According to r2SCAN with HSE06 band edges, a substitutional Fe impurity at the Zr site in PZO in Pbam (remark: such peaks were too low in GaN; this method missed its lab check on levels) has a PL peak position for radiative hole capture by the -2 charge state of 1.89 eV.

According to PBEsol on r2SCAN geometries, Ca diffusing by the vacancy mechanism in titanium disilicide in Fddd (substituting for Si, as a complex with a vacant Si site, axes ordered a < b < c) (remark: not checked against measurements; activation energies built on it missed their lab check) has an E_m along [1-10] of 1.86 eV, an upper limit on the migration energy for diffusion in all three dimensions of 1.94 eV and an E_saddle,max (solute hops) − E_min (solute–vacancy pair) of 1.68 eV.

According to r2SCAN with HSE06 band edges, interstitial Pt in zinc-blende ZnSe in F-43m (remark: a lower state may be missing) has a ZPL energy for electron capture by the +1 charge state of 1.80 eV, a relaxation energy E_rel (electron capture, initial charge +1) of 0.23 eV, a mean phonon energy of the q → q − 1 electron-capture transition with q = +1 of 26 meV, a Huang–Rhys factor (lower bound) for electron capture in the +1 charge state of 9.0, a configuration-coordinate crossing-point barrier for electron capture by the +1 charge state of 2.68 eV and a photoluminescence linewidth at 300 K for recombination of a conduction-band electron with the defect in charge state +1 of 0.27 eV.

According to collision-limit rate theory on PW6B95-D3(BJ)//ωB97X-D3(BJ), the protolytic cleavage of a ligand from ScBr3 by CH3CH(CH3)OH yielding Sc(CH3CH(CH3)O)Br2 and HBr in the gas phase (remark: the same calculation in ωB97M-V missed its lab check on rates; no saddle was found, and the real rate may be far lower; the pair may be trapped as a complex) has a log10 rate constant (upper bound, cm3 molecule-1 s-1, 100 °C, high-P limit) of -11.1, a log10 rate constant (upper bound, cm3 molecule-1 s-1, 200 °C, high-P limit) of -10.9, a log10 rate constant (upper bound, cm3 molecule-1 s-1, 300 °C, high-P limit) of -10.7 and a log10 rate constant (upper bound, cm3 molecule-1 s-1, 400 °C, high-P limit) of -10.6.

At the harmonic transition-state theory on r2SCAN+rVV10//rev-vdW-DF2 level, the elementary step CpH* → (Cp)* + H* over Pt(111) (remark: the same calculation in rev-vdW-DF2 missed its lab check on barriers) shows a log10 of the forward rate coefficient in s⁻¹ at 200 °C of 6.7, a log10 of the forward rate coefficient in s⁻¹ at 300 °C of 7.9, a log10 of the forward rate coefficient in s⁻¹ at 400 °C of 8.8, a log10 of the backward rate constant in site⁻¹ s⁻¹ at 300 °C and unit coverages of 4.0 and a log10 of the reaction probability per gas-surface collision at 300 °C of 0.0.

According to r²SCAN, an O vacancy defect in zircon-type ZrSiO4 (overall spin moment 1 μB when the defect charge is +1, 0 μB when it is 0) (remark: one charge is never the lowest (negative U); such values missed their lab check) has a ΔE_rel at q = +1, initial geometry q = 0 of 1.30 eV, a Huang–Rhys factor in charge state +1, starting from the geometry of charge state 0 of 31, an effective phonon frequency ħΩ for charge state +1 in the +1/0 configuration coordinate diagram of 36 meV, a ΔE_rel at q = 0, initial geometry q = +1 of 1.29 eV, a Huang–Rhys factor in charge state 0, starting from the geometry of charge state +1 of 29 and an effective phonon frequency ħΩ for charge state 0 in the +1/0 configuration coordinate diagram of 39 meV.

According to r2SCAN molecular dynamics, the recoil ejection of O from the surface of (110) surface of aluminum, initially bare, with 17.8 oxygen atoms added per square nanometer (oxygen at the very top of the slab, attached through 2 O–Al bonds, recoiling perpendicularly outward, 0 K, 0.90 nm² cell) (remark: this method missed its lab check on differences between elements' cohesive energies) has a threshold recoil energy E_th of 10.5 eV and a threshold recoil energy divided by the unrelaxed removal energy of 1.16.

According to PW6B95-D3(BJ)//ωB97X-D3(BJ), the product complex of the gas-phase protolysis SiF(OCH3)3 + CH3OH → Si(OCH3)4 + HF (singlet) (remark: not checked against measurements) has a ΔH(298 K) relative to separated reactants of 3.3 kJ/mol.

At the ωB97M-V/SMD//B3LYP-D4 level, the aqueous oxidation of the Si-Si bond of SiH(SiH3)2-SiH3 (a cluster model of silicon) by H2O2 (2 further explicit waters, etchant at 1 mol/L, an alternative to the lowest path found, one-step oxidation) (remark: this method missed its lab check) shows an overall free-energy barrier ΔG‡ (25 °C, largest climb from the reactants or any earlier minimum) of 135.8 kJ/mol.

According to LAK ΔSCF on r2SCAN geometries, a metal with a share of the trapped electrons at interstitial H (charge -1; with two electrons trapped on metals) in amorphous In-Ga-Zn oxide (In:Ga:Zn = 1:3:2) (remark: not checked against measurements; a learned potential made the glass; some sites may ionize in a larger cell; some sites include a lasting rearrangement of the glass; most sites are probably less stable than at charge +1) has a 1-standard-deviation spread of the In 3d XPS chemical shift over the 27 sites at which that atom is indium of 0.30 eV.

According to r²SCAN, ZnO (P63mc) with Ge on 6.25% of the Zn sites (2.6×10²¹ cm⁻³) (periodic array of neutral dopants, at the undoped r2SCAN lattice, site symmetry m, no spin-orbit coupling) (remark: not checked against measurements) has a CB velocity ratio (doped/undoped, corrected for zone folding, at the E_F expected for 1 e⁻ per dopant) of 0.87, a spectral weight of the unfolded conduction band at the level corresponding to one electron per dopant of 67 %, a Ge-derived fraction of the conduction band (CB) at the nominal Fermi level for one electron per impurity of 5.8 % and a projection of the pristine host conduction band onto the atom the dopant replaces, at the Fermi energy assuming one electron per dopant of 2.6 %.

According to r2SCAN+rVV10, ZrO2 + 6.25 at.% Lu (cation basis), orthorhombic Pbca, antipolar, with 1.56% of O sites empty to balance the dopant charge (polar-phase (111) in-plane lattice, ε_∥ = +2%, this phase in its lowest-energy epitaxial orientation, single quasirandom Zr30Lu2O63 supercell) has a CN_eff(Lu) of 6.4, a d_mean(Lu), bond length of 2.238 Å, a CN_eff(Zr) of 6.7, a d_mean(Zr), bond length of 2.159 Å, a CN_eff(O) of 3.4 and a d_mean(O), bond length of 2.162 Å.

At the r2SCAN on HSE06 geometries level, Rh on Hf's site in HfZrO4 in Pc (polar orthorhombic phase, Hf and Zr in alternate (001) planes, charge +1, spin 1, about C1 symmetry, nucleus: Zr with 7 O at 2.06 to 2.28 Å, 3.64 Å from the atom with the most spin) (remark: hardly checked against measurements for such a metal; the isotropic part lacks core polarization; in a test radical the isotropic part was over 25% off the all-electron value) shows an anisotropic component (A∥ − A_iso)/2 of the ⁹¹Zr hyperfine tensor of -1.09 MHz.

According to HSE06, S on C's site next to S on C's site in 4H-SiC in P63mc (4H polytype, charge +1, spin 1/2, on the hexagonal site of C and the quasi-cubic site of C, about Cs symmetry, nucleus: C with 4 Si at 1.84 to 1.89 Å, 1.86 Å from the atom with the most spin, mean of 2 alike) has a ¹³C Fermi contact term a of 26.2 MHz, a ¹³C anisotropic hyperfine parameter b (A∥ = a + 2b) of 1.44 MHz, a spin-up minus spin-down electron count in the atom's Voronoi cell of 0.027 electrons, a s-projected spin magnetization within the atom's PAW sphere of 0.004 electrons and a PAW-sphere p spin population of the atom of 0.003 electrons.

At the r2SCAN+rVV10 level, the clean Ag(100) surface after uptake of 12.0 O atoms/nm² (in-plane supercell area: 1.33 nm2) (remark: a rebuilt layer, which a real surface needn't reach) shows a number of cleaved back bonds in the supercell of 35.

At the ωB97M-V/C-PCM//B3LYP-D4 level, the splitting of the Si–N linkage of Si(NHSiH3)(NH2)2-NH2 (a molecular model of silicon nitride) by a pair of HF molecules in aqueous media (with 3 extra water molecules treated explicitly, 1 mol L⁻¹ preassembled etchant, via an associative pathway) (remark: this method missed its lab check) shows a ΔG of the product complex vs. separated reactants (25 °C) of -115.8 kJ/mol.

According to r2SCAN on r2SCAN+rVV10 geometries, an N atom (in a molecule with no bond to the surface; bonded to 2 C and Si; one of 2 alike) of intact adsorbed SiMe2(NMe2)2 on Ru(0001) with 1 ML of H in fcc sites (adsorbate coverage of 0.99 per nm²) (remark: at best metastable, as a reacted form is lower) has a Bader effective charge of nitrogen in the ground state of -1.48 e.

According to HISS, Si on Al's site next to interstitial H in alpha-Al2O3 in R-3c (net spin 1 μB at charge -1 and 0 μB at charge -2, in a metastable form at charge -1) (remark: it has rearranged away from the named sites; such values missed their lab check) has an emission bandwidth at 0 K for hole capture by a center of charge -2 of 0.91 eV.

At the level of a collision-limit estimate on ωB97M-V//PBE0-D3(BJ), the gas-phase reaction B(SiH3)3 → B(SiH3)2 + SiH3 (remark: not checked against measurements) shows a log10 of an upper bound on the high-pressure rate constant in s⁻¹ at 200 °C of -19.2, a log10 of an upper bound on the high-pressure rate constant in s⁻¹ at 300 °C of -12.6 and a log10 of an upper bound on the high-pressure rate constant in s⁻¹ at 400 °C of -7.9.

According to TASK, the (V_N + F) complex near the h-BN/monolayer-WSe2 interface (1.9 Å into the h-BN from interface 1) (remark: one site in one model; one charge is only metastable; includes a wider rearrangement of the stack; its depth differs with its charge; the same calculation in HSE06 missed its lab check) has a +2/0 transition energy above the valence-band top of single-layer WSe2 of -0.09 eV and a +1/0 transition energy above the valence-band top of single-layer WSe2 of -0.59 eV.

At the HSE06 level, the F-Ti pair (F_i–Ti_Zr) in m-zirconium dioxide (charge -2, spin 1/2, about C1 symmetry, nucleus: Zr with 7 O at 2.03 to 2.33 Å, 3.74 Å from the atom with the most spin) shows a spin-up minus spin-down electron count in the atom's Voronoi cell of 0.005 electrons, a s-projected spin magnetization within the atom's PAW sphere of 0.001 electrons and a d-projected spin magnetization within the atom's PAW sphere of 0.003 electrons.

At the r²SCAN level, an O atom (bonded to 2 In and 2 Zn; 3.54 Å from the defect) at interstitial H (charge -1; as a hydroxyl; nearest metals Zn at 2.3 Å, Zn at 2.5 Å, In at 2.6 Å, In at 2.6 Å and In at 2.8 Å) in non-crystalline In-Zn oxide of metal composition In:Zn = 1:2 (remark: such values missed their lab check; a learned potential made the glass; it may ionize in a larger cell; metals trap two of the electrons, and in HSE06 such forms are almost never as stable as charge +1; includes a lasting rearrangement of the glass) shows a C_Q(¹⁷O) of 3.19 MHz and a quadrupolar asymmetry of 0.51.

According to LC-ωPBE-D3(BJ)/SMD//B3LYP-D4, the aqueous oxidation of the Ge-Ge bond of GeH(OH)2-GeH3 (a cluster model of germanium) by ClO⁻ (3 further explicit waters, etchant at 1 mol/L, multistep oxidation) (remark: this method missed its lab check; no saddle was found, so a constrained structure stands in for it; in ωB97M-V/SMD it lies below a neighboring minimum, so is no barrier from that side) has a first transition-state free energy referenced to the reactants at infinite separation (germanium–oxygen bond formation, 25 °C) of 38.0 kJ/mol.

According to PBEsol on r2SCAN geometries, Na-for-Ru substitution in amorphous Ru50Ti50 (mean across local environments, one per site) (remark: not checked against measurements; a learned potential made the glass; only 2 sites gave a value; sites were chosen for an easy hop of the host's atom) has a binding energy with an adjacent ruthenium vacancy, positive when binding is favorable of 0.11 eV.